When MnPa6Cl15 in Fmm2 is calculated with r²SCAN+U+rVV10, the effective mass of holes in the a direction is 0.44 m0.

When Ac(OH)S in P3m1, trigonal is calculated with r²SCAN + SOC, the ΔSO is 0.33 eV, the spin splitting of the valence band is 0.00 meV, the energy separation of the spin-split conduction bands is 3 meV and the spin-splitting parameter α of the conduction band is 0.17 eV Å.